Computed values

Formula & Symmetry & Case & Functional & Remark & Result & lab value \\
\hline
ordered GaTe$_{0.5}$Se$_{0.5}$ & R3m & -3.6% biaxial strain in the (0001) plane & rev-vdW-DF2 & without LO-TO splitting & top optical phonon 295 cm⁻¹ & - \\
HfAl$_{2}$PbO$_{6}$ & R32 & - & SevenNet-0 (machine-learned potential) & - & volume 11 Å³ per atom & - \\
CuLiB$_{2}$C$_{2}$ & Imm2 & - & PET-OMAD-S (machine-learned potential) & without LO-TO splitting & top optical phonon 1123 cm⁻¹ & - \\
Ni$_{2}$LaSi$_{3}$ & P6/mmm & +1.6% biaxial strain in the (0001) plane & PET-OMAD-S (machine-learned potential) & - & volume 15 Å³ per atom & - \\
VMoS$_{2}$Se$_{2}$ & P$\bar{6}$m2 & - & DFT-LDA & - & net moment 0.1 μB per atom & - \\
orthorhombic germanium(II) sulfide & - & +3% biaxial strain in the (100) plane, other dimensions held & GW (G0W0@PBE) & - & theoretical band gap 1.8 eV & unstrained GeS (orthorhombic distorted rocksalt, Pnma): band gap 1.7 eV \\
ordered HfS$_{1.5}$Se$_{0.5}$ & P3m1 & - & PBE+D3(BJ) & - & volume 22 Å³ per atom & - \\
AlIn$_{5}$N$_{6}$ & P3m1 & - & LDA (VWN) & doubtful: the gap is so narrow that the bands may be crossed or inverted & theoretical band gap 0.1 eV & - \\
Ta2MoHg & Fm-3m & - & GGA-PBEsol & - & lattice constant a 6.540 Å; density 15.63 g/cm³; mean distance to the nearest neighbour 2.832 Å; shortest distance from Ta to its first shell of neighbours 2.832 Å; longest distance from Ta to its first shell of neighbours 2.832 Å & - \\
HgBe7S6Te2 & P3m1 & - & SevenNet-0 (machine-learned potential) & - & elastic constant C44 25.78 GPa; Poisson's ratio (Hill average) 0.313; longitudinal speed of sound in a polycrystal 4.908 km/s; transverse speed of sound in a polycrystal 2.562 km/s; elastic Debye temperature 327.2 K & - \\
TiSi$_{2}$O$_{6}$ & C222 & -1% biaxial strain in the (001) plane & GGA-PBE & - & lattice constant a 5.127 Å; lattice constant b 9.398 Å; lattice constant c 5.928 Å; density 2.326 g/cm³; mean distance to the nearest neighbour 1.648 Å; shortest distance from Ti to its first shell of neighbours 1.812 Å & - \\
Hf$_{3}$CN$_{2}$ & Immm & on the lattice of Ti3CN2 & GGA-PBEsol & - & theoretical band gap 0.0 eV & - \\
PtIrMo$_{5}$Nb & Pmm2 & - & r²SCAN & - & lattice constant a 5.002 Å; lattice constant b 5.013 Å; lattice constant c 5.022 Å; density 12.66 g/cm³; mean distance to the nearest neighbour 2.552 Å & - \\
CoLi$_{2}$Cl$_{4}$ & Cmmm & +1.5% uniaxial strain along [010], other dimensions held & SevenNet-l3i5 (machine-learned potential) & - & energy relative to the unstrained cell 0.456 meV/atom; uniaxial stress, positive in tension 0.491 GPa & - \\
BaAg$_{4}$N$_{2}$ & I4$_{1}$/amd & - & GGA-PBE & - & density 7.186 g/cm³; mean distance to the nearest neighbour 2.290 Å; lattice constant a 4.103 Å; lattice constant c 32.77 Å; mean distance from the Ag site to its first shell of neighbours 2.508 Å & - \\
Ti$_{3}$SnO$_{8}$ & P$\bar{4}$ & - & BLYP & doubtful & hole mass (harmonic mean over directions) 2.748 m_e & - \\